Calculated properties

gas-phase conversion of SiCl(CH<sub>3</sub>)(OH)<sub>2</sub> to SiCl(OH)<sub>3</sub> via protonolysis by H<sub>2</sub>O with release of CH<sub>4</sub> by CCSD(T)//ωB97X-D3(BJ) (remark: the same calculation in ωB97M-V missed its lab check on activation energies; a lower saddle may exist) -> activation enthalpy at 298 K relative to the separated reactants on the singlet surface 163.7 kJ mol⁻¹
gas-phase formation of SiF(CH<sub>2</sub>CH<sub>3</sub>)<sub>3</sub> and Zn(C<sub>2</sub>H<sub>5</sub>)F from SiF<sub>2</sub>(CH<sub>2</sub>CH<sub>3</sub>)<sub>2</sub> and Zn(C<sub>2</sub>H<sub>5</sub>)<sub>2</sub> via ligand exchange by r2SCAN-D4//ωB97X-D3(BJ) (remark: not checked against measurements) -> activation enthalpy at 298 K relative to the separated reactants on the singlet surface 99.1 kJ mol⁻¹